First-principles data

When ZnIr2Ca2 (Immm, #71) is calculated with DFT (r2SCAN), the enthalpy of formation is -0.49 eV per atom.